First-principles data

monoclinic Sc2YInO6 (space group Cm, No. 8)
functional: DFT (PBEsol)
electron effective mass m*: 0.53 m_e

monoclinic SiO2 (silicon dioxide) (space group C2/c, No. 15)
functional: DFT (PBE)
electron effective mass m*: 0.54 m_e
experiment: SiO2 (amorphous): electron mass = 0.5 m_e (film, tunnelling effective mass, thermally grown thin oxide, Fowler-Nordheim tunnelling)